[r2SCAN ΔSCF on r2SCAN+rVV10 geometries] Ru(0001), with a full layer of H in fcc hollows, Al atom (in a molecule with no bond to the surface; bonded to 3 C) of intact adsorbed AlEt3, coverage 0.99 per nm² (remark: not checked against measurements): initial-state part of the Al 2p3/2 shift (relative to Al bonded to 3 C in gaseous AlEt3, after adding the adsorbate-free surface's work function) = 0.02 eV
[r2SCAN ΔSCF on r2SCAN+rVV10 geometries] hydroxylated hexagonal La2O3(0001), with 10.0 OH per nm², Al atom (in CH4AlO; bonded to O and C, and to 2 O of the surface) of the adsorbed product of the step O-AlMe2* + H2O → O-AlMe(OH)* + CH4 (earlier: AlMe3 monomer binds at O-H and loses Me as CH4), coverage 0.83 per nm² (remark: not checked against measurements; one of several forms of this termination; the surface is metastable, as it has a lower form; the product may have lower forms): initial-state part of the Al 2p3/2 shift (relative to Al bonded to 3 C in gaseous AlMe3) = -1.20 eV